r²SCAN run on orthorhombic Pd3Au3Cu2 (Immm, orthorhombic), (100) surface, 9.8 Å slab finished: workfunction = 5.06 eV